orthorhombic Rh₃NaO₆ (Pmm2) / r²SCAN / average volume per atom: 13.2 A^3/atom